Relaxed structures from a DFT study of interstitial O near the interface of SiO2 on the polar faces of 4H-SiC (model 3)

They can include metastable forms and reference structures, such as a clean host or a free molecule. Learned potentials proposed many of the starting structures, and made any amorphous part.

A periodic cell (C91H8O63Si119, charge -1, net moment 1 μB), relaxed in HSE06:
281
Lattice="11.0972 0 0 -0.4268 11.089 0 -0.2774 0.1456 26.3739" pbc="T T T"
C 4.115 4.5 0.611
C 3.264 7.49 0.596
C 8.023 0.796 0.686
C 5.021 1.533 0.711
C 10.121 3.019 0.743
C 7.131 3.775 0.687
C 5.498 9.653 0.692
C 0.028 0.061 0.76
C 1.948 2.188 0.757
C 1.146 5.226 0.755
C 9.289 5.975 0.803
C 6.304 6.717 0.771
C 0.324 8.179 0.801
C 8.502 8.988 0.823
C 2.401 10.419 0.839
Si 3.705 2.758 1.244
Si 9.762 1.27 1.287
Si 6.73 2.036 1.317
Si 0.719 3.502 1.349
Si 8.841 4.25 1.334
Si 5.841 4.988 1.31
Si 2.859 5.745 1.271
Si 5.001 7.947 1.309
Si 4.177 10.891 1.291
Si -0.113 6.462 1.377
Si 8.021 7.212 1.355
Si 2.021 8.665 1.38
Si 10.219 9.453 1.415
Si 7.165 10.19 1.378
Si 1.616 0.55 1.629
C 9.722 1.279 3.208
C 6.719 2.027 3.205
C 3.714 2.765 3.17
C 0.739 3.502 3.238
C 8.847 4.241 3.224
C 5.851 4.984 3.199
C 2.877 5.734 3.182
C 8.008 7.22 3.238
C 5 7.945 3.204
C 7.157 10.166 3.248
C 4.159 10.892 3.204
C -0.105 6.463 3.259
C 2.032 8.67 3.265
C 10.169 9.43 3.29
C 1.606 0.547 3.418
Si 8.431 2.512 3.843
Si 5.428 3.259 3.824
Si 2.451 4.005 3.834
Si 7.568 5.478 3.843
Si 4.576 6.218 3.836
Si 6.293 0.302 3.852
Si 3.336 1.052 3.891
Si 0.303 1.796 3.913
Si 10.557 4.739 3.868
Si 1.604 6.947 3.876
Si 9.718 7.699 3.885
Si 6.714 8.435 3.854
Si 3.735 9.172 3.866
Si 8.871 10.655 3.879
Si 0.76 9.889 3.951
C 6.294 0.295 5.742
C 8.43 2.512 5.738
C 5.435 3.257 5.72
C 2.456 4.001 5.734
C 7.571 5.476 5.735
C 4.58 6.217 5.73
C 6.714 8.428 5.744
C 3.323 1.046 5.774
C 0.314 1.789 5.789
C 10.566 4.74 5.757
C 1.605 6.952 5.765
C 9.713 7.696 5.772
C 3.733 9.174 5.758
C 0.755 9.902 5.82
C 8.862 10.648 5.767
Si 1.605 0.554 6.409
Si 9.706 1.285 6.388
Si 6.716 2.022 6.353
Si 3.735 2.774 6.373
Si 0.752 3.515 6.389
Si 8.857 4.244 6.36
Si 5.859 4.984 6.352
Si 2.881 5.721 6.379
Si -0.102 6.466 6.393
Si 8.001 7.2 6.37
Si 5.007 7.936 6.374
Si 2.035 8.67 6.414
Si 10.137 9.416 6.416
Si 7.149 10.149 6.374
Si 4.165 10.894 6.387
C 6.714 2.016 8.23
C 3.728 2.77 8.249
C 8.865 4.247 8.237
C 5.857 4.982 8.234
C 8.008 7.201 8.248
C 1.6 0.553 8.298
C 9.71 1.278 8.257
C 0.757 3.512 8.273
C 2.877 5.722 8.264
C -0.096 6.474 8.278
C 5.003 7.931 8.257
C 2.03 8.673 8.298
C 10.14 9.418 8.3
C 7.151 10.138 8.256
C 4.157 10.89 8.263
Si 7.15 3.748 8.837
Si 10.983 0.056 8.934
Si 8.002 0.78 8.864
Si 4.998 1.534 8.876
Si 2.035 2.281 8.922
Si 10.141 3.001 8.876
Si 4.146 4.486 8.889
Si 1.175 5.238 8.916
Si 9.293 5.978 8.883
Si 6.303 6.71 8.868
Si 3.301 7.436 8.925
Si 0.323 8.195 8.949
Si 8.438 8.912 8.922
Si 5.439 9.655 8.886
Si 2.453 10.4 8.921
C 7.996 0.765 10.728
C 10.142 2.99 10.747
C 7.155 3.747 10.695
C 6.311 6.712 10.738
C 10.975 0.064 10.837
C 4.987 1.53 10.753
C 2.039 2.287 10.824
C 4.136 4.485 10.775
C 1.169 5.241 10.809
C 9.31 5.981 10.762
C 3.291 7.429 10.828
C 8.451 8.9 10.824
C 5.436 9.645 10.763
C 2.449 10.403 10.809
C 0.327 8.209 10.861
Si 6.715 2.012 11.291
Si 8.874 4.243 11.307
Si 5.867 4.981 11.298
Si 1.6 0.557 11.438
Si 9.657 1.291 11.429
Si 0.731 3.514 11.41
Si 8.015 7.158 11.438
Si 5.017 7.914 11.39
Si 7.15 10.132 11.384
Si 4.168 10.886 11.398
Si 3.756 2.775 11.472
Si 2.866 5.699 11.477
Si -0.095 6.477 11.464
Si 2.041 8.694 11.492
Si 10.139 9.437 11.52
C 6.707 1.983 13.096
C 8.902 4.256 13.122
C 5.849 4.985 13.103
C 7.14 10.1 13.236
C 1.601 0.591 13.314
C 9.602 1.307 13.341
C 0.702 3.521 13.284
C 5.021 7.876 13.255
C 4.188 10.877 13.271
C 3.791 2.781 13.441
C 2.859 5.675 13.429
C -0.07 6.49 13.377
C 8.017 7.109 13.358
C 2.069 8.72 13.416
C 10.144 9.467 13.471
Si 6.334 0.308 13.807
Si 0.229 1.796 13.831
Si 6.732 8.361 13.843
Si 3.362 1.019 13.913
Si 8.271 2.655 13.854
Si 5.649 3.299 13.879
Si 10.505 4.763 13.885
Si 7.527 5.267 13.865
Si 4.632 6.134 13.862
Si 2.383 3.911 14.034
Si 1.644 6.996 14.032
Si 9.705 7.69 14.008
Si 3.843 9.154 13.954
Si 8.754 10.671 14.013
Si 0.797 9.995 14.061
C 7.157 3.749 15.08
O 6.482 0.445 15.391
O 0.087 1.869 15.439
O 3.413 0.844 15.532
O 10.208 4.838 15.514
O 4.863 5.9 15.463
H 9.689 7.657 15.489
O 6.678 8.269 15.46
O 4.173 9.098 15.576
O 8.449 10.713 15.615
O 2.043 3.63 15.659
O 1.767 7.184 15.666
O 1.014 10.245 15.7
H 7.161 3.727 16.162
Si 1.008 2.643 16.508
Si 5.515 8.765 16.481
Si 2.394 0.166 16.587
Si 7.169 11.147 16.613
Si 10.519 4.882 17.101
Si 4.739 6.017 17.067
O 7.527 1.671 17.196
Si 1.884 6.738 17.221
O 1.7 1.447 17.321
O 6.172 9.977 17.275
O 0.001 3.426 17.497
O 0.608 5.856 17.493
O 3.194 5.85 17.466
O 5.207 7.515 17.472
O 5.545 4.838 17.797
O 2.708 10.531 17.81
O 9.343 5.498 18.03
O 8.556 0.167 18.068
O 1.846 7.831 18.413
Si 7.718 1.571 18.86
O 7.062 3.124 19.134
Si 5.781 4.058 19.208
O 10.54 7.621 19.443
Si 2.594 10.535 19.424
Si 9.631 6.262 19.456
O 4.455 3.198 19.616
O 6.586 0.676 19.677
Si 0.938 8.204 19.714
O 9.044 1.804 19.822
O 1.181 9.812 19.839
O 3.844 9.623 19.919
O 8.186 6.696 20.006
O 3.069 0.943 20.057
O 5.983 5.231 20.321
O 10.388 5.156 20.384
O 5.895 7.879 20.534
Si 3.865 2.191 20.738
Si 6.778 6.549 20.775
Si 4.804 8.963 21.039
O 1.399 7.609 21.163
Si 6.313 0.631 21.259
Si 9.046 1.761 21.405
O 5.042 1.553 21.645
O 5.598 10.191 21.745
O 2.938 3.052 21.751
Si 10.368 4.514 21.863
O 10.106 0.692 22.017
O 7.609 1.265 21.997
O 9.438 3.212 21.981
O 2.853 5.711 22.108
O 3.837 8.164 22.058
Si 2.509 7.286 22.292
O 0.731 4.191 22.445
O 7.134 6.368 22.356
Si 2.332 4.265 22.613
O 9.688 5.612 22.818
O 8.754 9.647 23.282
Si 8.269 6.005 23.429
Si 9.488 11.085 23.444
O 2.038 7.6 23.855
O -0.14 11.053 24.128
O 2.731 4.193 24.204
O 8.636 7.286 24.326
Si 8.057 8.757 24.435
O 9.017 0.824 24.495
O 7.788 4.913 24.497
O 6.451 8.65 24.541
O 5.294 4.155 24.627
O 7.139 2.44 24.69
O 3.956 9.122 24.712
O 5.937 11.126 24.7
O 4.086 6.415 24.784
Si 3.923 4.831 25.113
Si 3.171 7.737 25.055
Si 7.582 1.001 25.206
Si 6.771 3.894 25.203
Si 5.378 9.691 25.21
Si 0.809 0.408 25.575
O 1.354 1.977 25.732
O 8.54 9.428 25.816
O 1.731 10.566 25.808
H 4.752 1.661 25.987
H 9.877 3.187 26.019
H 0.814 5.362 26.031
H 9.039 6.138 26.088
H 6.045 6.866 26.051
H 0.044 8.335 26.079

A periodic cell (C91H8O63Si119, charge -2), relaxed in HSE06:
281
Lattice="11.0972 0 0 -0.4268 11.089 0 -0.2774 0.1456 26.3739" pbc="T T T"
C 4.116 4.5 0.608
C 3.266 7.49 0.592
C 8.025 0.796 0.685
C 5.022 1.532 0.708
C 10.123 3.018 0.741
C 7.132 3.775 0.686
C 5.499 9.653 0.691
C 0.029 0.06 0.759
C 1.948 2.187 0.754
C 1.147 5.225 0.752
C 9.29 5.974 0.801
C 6.305 6.717 0.769
C 0.325 8.178 0.799
C 8.503 8.986 0.82
C 2.402 10.418 0.837
Si 3.706 2.758 1.24
Si 9.762 1.268 1.284
Si 6.732 2.035 1.313
Si 0.72 3.501 1.347
Si 8.842 4.249 1.331
Si 5.841 4.987 1.307
Si 2.861 5.745 1.267
Si 5.002 7.947 1.305
Si 4.179 10.89 1.288
Si -0.112 6.461 1.374
Si 8.021 7.211 1.353
Si 2.023 8.663 1.377
Si 10.219 9.452 1.413
Si 7.167 10.189 1.374
Si 1.616 0.548 1.626
C 9.722 1.278 3.206
C 6.72 2.025 3.202
C 3.714 2.764 3.167
C 0.74 3.501 3.236
C 8.848 4.24 3.222
C 5.851 4.983 3.197
C 2.877 5.733 3.179
C 8.009 7.219 3.236
C 5.001 7.943 3.202
C 7.159 10.165 3.245
C 4.16 10.891 3.201
C -0.104 6.462 3.256
C 2.032 8.669 3.263
C 10.17 9.428 3.288
C 1.607 0.546 3.416
Si 6.294 0.3 3.85
Si 8.431 2.511 3.841
Si 5.429 3.258 3.822
Si 2.452 4.004 3.832
Si 7.568 5.477 3.841
Si 4.576 6.217 3.834
Si 3.337 1.05 3.889
Si 0.304 1.795 3.912
Si 10.558 4.738 3.866
Si 1.604 6.946 3.874
Si 9.719 7.698 3.884
Si 6.715 8.434 3.852
Si 3.735 9.171 3.865
Si 0.761 9.888 3.949
Si 8.872 10.654 3.877
C 6.294 0.293 5.738
C 8.43 2.511 5.735
C 5.435 3.255 5.717
C 2.456 4 5.731
C 7.57 5.474 5.732
C 4.58 6.215 5.727
C 6.714 8.426 5.741
C 3.323 1.045 5.771
C 0.314 1.787 5.786
C 10.566 4.739 5.755
C 1.605 6.95 5.762
C 9.713 7.694 5.769
C 3.733 9.172 5.755
C 0.755 9.9 5.817
C 8.863 10.646 5.764
Si 1.604 0.552 6.409
Si 9.706 1.283 6.387
Si 6.716 2.02 6.352
Si 3.735 2.772 6.372
Si 0.752 3.513 6.389
Si 8.856 4.242 6.36
Si 5.859 4.982 6.352
Si 2.881 5.72 6.379
Si -0.102 6.464 6.394
Si 8.001 7.199 6.37
Si 5.007 7.934 6.374
Si 2.034 8.668 6.415
Si 10.137 9.414 6.416
Si 7.15 10.147 6.374
Si 4.165 10.893 6.386
C 6.713 2.014 8.225
C 3.727 2.768 8.246
C 8.865 4.245 8.234
C 5.856 4.98 8.231
C 8.007 7.199 8.245
C 1.598 0.551 8.294
C 9.71 1.277 8.254
C 0.756 3.511 8.27
C 2.876 5.72 8.262
C -0.097 6.472 8.277
C 5.003 7.928 8.254
C 2.028 8.67 8.295
C 10.139 9.417 8.297
C 7.151 10.135 8.252
C 4.156 10.887 8.259
Si 7.149 3.746 8.838
Si 10.982 0.053 8.936
Si 8.001 0.777 8.864
Si 4.997 1.531 8.876
Si 2.035 2.279 8.924
Si 10.14 3 8.877
Si 4.146 4.484 8.891
Si 1.174 5.237 8.918
Si 9.291 5.976 8.886
Si 6.302 6.708 8.87
Si 3.3 7.434 8.927
Si 8.438 8.91 8.924
Si 5.438 9.652 8.887
Si 2.451 10.397 8.921
Si 0.321 8.194 8.953
C 7.996 0.762 10.722
C 4.985 1.526 10.749
C 10.142 2.989 10.743
C 7.154 3.743 10.692
C 6.311 6.708 10.736
C 10.973 0.061 10.834
C 2.038 2.285 10.821
C 4.136 4.482 10.773
C 1.168 5.24 10.807
C 9.308 5.979 10.761
C 3.289 7.427 10.825
C 8.45 8.896 10.82
C 5.435 9.641 10.757
C 2.446 10.399 10.802
C 0.323 8.208 10.862
Si 6.714 2.005 11.294
Si 8.872 4.241 11.312
Si 5.868 4.977 11.302
Si 1.597 0.553 11.44
Si 9.656 1.29 11.431
Si 0.73 3.513 11.412
Si 8.013 7.156 11.445
Si 5.017 7.912 11.393
Si 7.15 10.129 11.386
Si 4.165 10.881 11.397
Si 3.756 2.772 11.475
Si 2.866 5.697 11.481
Si -0.097 6.476 11.469
Si 2.037 8.692 11.495
Si 10.133 9.439 11.533
C 6.707 1.972 13.093
C 8.901 4.253 13.123
C 5.85 4.978 13.103
C 7.141 10.095 13.225
C 1.599 0.587 13.31
C 9.604 1.31 13.329
C 0.702 3.52 13.281
C 5.021 7.872 13.251
C 4.179 10.868 13.258
C 3.791 2.776 13.437
C 2.86 5.671 13.426
C -0.073 6.489 13.376
C 8.013 7.107 13.361
C 2.063 8.716 13.413
C 10.134 9.473 13.483
Si 6.327 0.291 13.815
Si 0.226 1.794 13.828
Si 3.363 1.012 13.91
Si 8.269 2.646 13.854
Si 5.656 3.288 13.884
Si 10.503 4.761 13.887
Si 7.527 5.261 13.876
Si 4.636 6.129 13.867
Si 6.73 8.368 13.851
Si 2.384 3.906 14.034
Si 1.643 6.992 14.033
Si 9.7 7.693 14.013
Si 3.839 9.148 13.957
Si 8.731 10.692 14.047
Si 0.792 9.993 14.066
C 7.162 3.739 15.08
O 6.43 0.378 15.378
O 0.09 1.87 15.433
O 3.406 0.843 15.525
O 10.215 4.842 15.514
O 4.868 5.88 15.46
H 9.686 7.65 15.492
O 6.671 8.276 15.46
O 4.151 9.068 15.571
O 8.402 10.814 15.618
O 2.041 3.627 15.655
O 1.767 7.174 15.664
O 1.02 10.241 15.7
H 7.146 3.645 16.16
Si 1.006 2.638 16.509
Si 5.511 8.785 16.491
Si 2.4 0.164 16.59
Si 7.547 0.159 16.727
Si 10.526 4.884 17.105
Si 4.761 6.002 17.072
O 7.107 1.715 17.235
Si 1.902 6.729 17.22
O 1.703 1.445 17.319
O 6.109 9.993 17.295
O 0.003 3.425 17.494
O 0.626 5.847 17.494
O 3.209 5.839 17.459
O 5.212 7.506 17.46
O 5.569 4.827 17.794
O 2.714 10.532 17.811
O 9.356 5.515 18.027
O 8.522 0.167 18.087
O 1.861 7.829 18.405
Si 7.727 1.502 18.774
O 7.139 3.154 19.224
Si 5.842 4.043 19.211
O 10.56 7.624 19.443
Si 2.622 10.543 19.426
Si 9.642 6.271 19.457
O 4.493 3.205 19.629
O 6.566 0.704 19.716
Si 0.955 8.212 19.705
O 9.052 1.796 19.803
O 1.207 9.816 19.841
O 3.859 9.617 19.923
O 8.204 6.704 20.019
O 3.107 0.945 20.066
O 5.968 5.268 20.302
O 10.402 5.165 20.384
O 5.926 7.91 20.555
Si 3.907 2.197 20.744
Si 6.784 6.56 20.767
Si 4.827 8.987 21.05
O 1.418 7.61 21.156
Si 6.327 0.655 21.278
Si 9.044 1.76 21.367
O 5.053 1.574 21.7
O 2.947 3.056 21.743
O 5.587 10.214 21.786
Si 10.373 4.505 21.853
O 10.121 0.707 22.015
O 7.634 1.259 22.032
O 9.451 3.206 21.981
O 2.872 5.715 22.112
O 3.856 8.169 22.064
Si 2.529 7.291 22.28
O 0.741 4.202 22.442
O 7.138 6.364 22.355
Si 2.341 4.266 22.598
O 9.696 5.602 22.822
O 8.755 9.656 23.28
Si 8.276 6.004 23.419
Si 9.489 11.098 23.427
O 2.048 7.599 23.85
O -0.141 11.047 24.126
O 2.734 4.195 24.199
O 8.644 7.288 24.319
Si 8.066 8.758 24.427
O 9.033 0.82 24.512
O 7.791 4.926 24.506
O 6.459 8.651 24.549
O 5.298 4.152 24.629
O 7.152 2.445 24.695
O 3.961 9.125 24.716
O 5.942 11.13 24.707
O 4.097 6.416 24.79
Si 3.176 7.736 25.046
Si 3.925 4.829 25.105
Si 7.592 1.003 25.2
Si 6.778 3.899 25.199
Si 5.384 9.693 25.205
Si 0.806 0.406 25.568
O 1.352 1.975 25.732
O 8.55 9.42 25.816
O 1.73 10.567 25.807
H 4.755 1.661 25.984
H 9.878 3.186 26.018
H 0.815 5.36 26.029
H 6.048 6.866 26.049
H 9.038 6.138 26.085
H 0.045 8.335 26.077

A periodic cell (C91H8O63Si119, charge +1, net moment 1 μB), relaxed in HSE06:
281
Lattice="11.0972 0 0 -0.4268 11.089 0 -0.2774 0.1456 26.3739" pbc="T T T"
C 4.116 4.503 0.618
C 3.271 7.499 0.586
C 8.025 0.788 0.68
C 5.033 1.533 0.702
C 1.978 2.144 0.719
C 10.129 3.003 0.732
C 7.128 3.766 0.681
C 1.16 5.205 0.747
C 5.504 9.649 0.683
C 0.021 0.046 0.751
C 9.293 5.965 0.787
C 6.306 6.711 0.763
C 0.328 8.171 0.785
C 8.502 8.975 0.812
C 2.418 10.453 0.798
Si 9.746 1.264 1.294
Si 6.739 2.034 1.321
Si 3.732 2.764 1.252
Si 8.838 4.245 1.326
Si 5.846 4.986 1.314
Si 2.865 5.744 1.282
Si 5.011 7.944 1.309
Si 4.21 10.894 1.296
Si 0.702 3.501 1.366
Si -0.114 6.446 1.374
Si 8.022 7.201 1.352
Si 2.011 8.643 1.383
Si 10.208 9.429 1.419
Si 7.171 10.181 1.375
Si 1.57 0.529 1.653
C 9.728 1.273 3.203
C 6.727 2.022 3.203
C 3.72 2.76 3.164
C 0.751 3.49 3.232
C 8.855 4.235 3.214
C 5.858 4.98 3.197
C 2.885 5.734 3.181
C -0.096 6.458 3.248
C 8.015 7.214 3.23
C 5.009 7.942 3.199
C 7.165 10.16 3.241
C 4.167 10.89 3.197
C 2.04 8.677 3.252
C 10.175 9.424 3.284
C 1.611 0.541 3.421
Si 8.437 2.51 3.845
Si 5.44 3.257 3.827
Si 2.464 4.004 3.837
Si 7.575 5.475 3.844
Si 4.587 6.217 3.84
Si 6.304 0.298 3.855
Si 3.349 1.049 3.892
Si 0.302 1.792 3.923
Si 10.56 4.737 3.867
Si 1.611 6.943 3.875
Si 9.721 7.692 3.885
Si 6.723 8.43 3.855
Si 3.749 9.17 3.867
Si 8.874 10.649 3.881
Si 0.761 9.88 3.959
C 6.306 0.292 5.739
C 8.442 2.511 5.734
C 5.448 3.255 5.718
C 2.469 4 5.728
C 10.578 4.737 5.748
C 7.582 5.475 5.731
C 4.593 6.217 5.728
C 6.726 8.427 5.741
C 3.335 1.044 5.768
C 0.325 1.786 5.787
C 1.617 6.953 5.757
C 9.723 7.694 5.765
C 3.745 9.173 5.753
C 0.765 9.899 5.818
C 8.873 10.646 5.763
Si 1.619 0.552 6.409
Si 9.716 1.283 6.389
Si 6.729 2.02 6.355
Si 3.749 2.773 6.373
Si 0.766 3.515 6.386
Si 8.867 4.244 6.36
Si 5.872 4.984 6.355
Si 2.896 5.722 6.377
Si -0.091 6.464 6.389
Si 8.012 7.199 6.372
Si 5.021 7.936 6.378
Si 2.049 8.669 6.414
Si 10.146 9.412 6.417
Si 7.161 10.146 6.376
Si 4.18 10.893 6.389
C 6.731 2.016 8.229
C 3.746 2.771 8.246
C 8.879 4.25 8.232
C 5.873 4.984 8.234
C 8.022 7.203 8.248
C 1.619 0.554 8.289
C 9.726 1.28 8.254
C 0.775 3.515 8.262
C 2.894 5.725 8.258
C -0.083 6.473 8.268
C 5.022 7.934 8.259
C 2.047 8.674 8.291
C 10.153 9.417 8.296
C 7.167 10.138 8.256
C 4.176 10.889 8.264
Si 7.165 3.749 8.838
Si -0.094 0.057 8.922
Si 8.018 0.779 8.865
Si 5.016 1.534 8.876
Si 2.053 2.283 8.916
Si 10.159 3.009 8.862
Si 4.163 4.488 8.888
Si 1.191 5.242 8.906
Si 9.306 5.982 8.883
Si 6.319 6.711 8.874
Si 3.32 7.438 8.922
Si 0.34 8.192 8.936
Si 8.452 8.913 8.925
Si 5.459 9.656 8.894
Si 2.471 10.401 8.916
C 8.02 0.765 10.733
C 10.166 3.007 10.726
C 7.171 3.746 10.697
C 6.33 6.714 10.748
C -0.094 0.066 10.818
C 5.009 1.532 10.755
C 2.06 2.293 10.815
C 4.157 4.49 10.774
C 1.188 5.249 10.794
C 9.322 5.989 10.766
C 3.314 7.436 10.822
C 0.35 8.204 10.84
C 8.469 8.902 10.833
C 5.464 9.648 10.779
C 2.472 10.407 10.802
Si 6.737 2.011 11.293
Si 8.89 4.247 11.299
Si 5.886 4.982 11.305
Si 1.624 0.563 11.427
Si 9.695 1.31 11.387
Si 0.755 3.526 11.393
Si 5.037 7.916 11.398
Si 7.178 10.134 11.405
Si 4.187 10.889 11.396
Si 3.776 2.779 11.467
Si 2.883 5.707 11.464
Si -0.078 6.479 11.455
Si 8.027 7.163 11.457
Si 2.057 8.696 11.474
Si 10.173 9.433 11.488
C 6.735 1.976 13.108
C 8.914 4.257 13.113
C 5.871 4.986 13.117
C 1.63 0.601 13.305
C 9.658 1.343 13.276
C 0.731 3.543 13.264
C 5.035 7.88 13.27
C 7.185 10.106 13.299
C 4.21 10.874 13.277
C 3.815 2.785 13.437
C 2.873 5.686 13.408
C -0.058 6.493 13.37
C 8.025 7.118 13.4
C 2.076 8.724 13.391
C 10.187 9.46 13.424
Si 6.35 0.309 13.794
Si 0.273 1.825 13.809
Si 8.309 2.653 13.846
Si 3.382 1.027 13.914
Si 5.67 3.298 13.884
Si 10.517 4.765 13.871
Si 7.55 5.261 13.879
Si 4.636 6.128 13.858
Si 6.731 8.357 13.903
Si 3.83 9.148 13.939
Si 8.864 10.711 13.89
Si 2.41 3.929 14.015
Si 1.655 7.003 14.015
Si 9.73 7.699 14.005
Si 0.823 10.006 14.044
C 7.186 3.727 15.093
O 6.447 0.45 15.411
O 0.12 1.942 15.412
O 3.436 0.844 15.537
O 10.17 4.817 15.493
O 4.808 5.856 15.468
H 9.74 7.699 15.486
O 6.557 8.269 15.525
O 8.867 11.135 15.516
O 2.087 3.667 15.643
O 1.786 7.213 15.646
O 4.07 9.081 15.58
O 1.022 10.26 15.686
H 7.187 3.717 16.177
O 8.198 10.176 16.351
Si 1.045 2.693 16.489
Si 5.345 8.678 16.523
Si 2.392 0.183 16.582
Si 6.811 11.009 16.699
Si 10.474 4.898 17.077
Si 4.595 5.941 17.058
Si 1.813 6.763 17.2
O 1.709 1.478 17.303
O 3.052 5.771 17.448
O 0.455 6.002 17.422
O 5.869 9.916 17.429
O 7.578 1.232 17.547
O 0.064 3.493 17.493
O 5.045 7.435 17.504
O 5.392 4.773 17.817
O 2.679 10.553 17.83
O 9.282 5.432 18.043
O 1.825 7.825 18.424
Si 7.449 1.693 19.059
O 6.961 3.222 19.175
Si 5.625 4.124 19.275
Si 9.597 6.24 19.443
O 10.492 7.611 19.44
Si 2.538 10.532 19.441
O 4.392 3.19 19.744
Si 0.891 8.197 19.71
O 6.391 0.711 19.799
O 8.883 1.558 19.801
O 1.119 9.81 19.83
O 8.146 6.658 20.003
O 3.781 9.618 19.956
O 3.027 0.923 20.116
O 5.866 5.314 20.335
O 10.383 5.154 20.376
O 5.899 7.954 20.507
Si 3.779 2.164 20.843
Si 6.735 6.6 20.771
Si 4.745 8.946 21.057
O 1.351 7.619 21.17
Si 6.192 0.611 21.408
Si 8.989 1.661 21.401
O 4.946 1.556 21.797
O 2.821 3.006 21.83
O 9.38 3.152 21.825
Si 10.302 4.469 21.829
O 5.492 10.167 21.838
O 10.086 0.644 22.007
O 7.557 1.214 22.047
O 3.819 8.07 22.044
O 2.739 5.669 22.119
Si 2.453 7.255 22.289
O 7.064 6.423 22.355
O 0.623 4.141 22.506
Si 2.224 4.24 22.665
O 9.565 5.518 22.787
O 8.749 9.622 23.276
Si 8.191 6.006 23.415
Si 9.484 11.049 23.443
O 2.025 7.591 23.864
O -0.133 11.032 24.119
O 2.65 4.199 24.252
O 8.646 7.267 24.303
Si 8.06 8.732 24.433
O 9.034 0.805 24.498
O 7.662 4.961 24.501
O 6.455 8.639 24.548
O 5.225 4.052 24.64
O 7.184 2.446 24.679
O 3.959 9.112 24.702
O 5.945 11.124 24.693
O 4.087 6.387 24.776
Si 3.182 7.718 25.036
Si 3.892 4.807 25.117
Si 7.592 0.998 25.2
Si 6.725 3.874 25.201
Si 5.382 9.686 25.199
Si 0.767 0.391 25.573
O 1.403 1.949 25.747
O 8.558 9.406 25.809
O 1.771 10.643 25.818
H 4.765 1.662 25.978
H 9.882 3.176 26.009
H 0.83 5.339 26.024
H 6.049 6.855 26.043
H 9.041 6.132 26.071
H 0.042 8.32 26.062
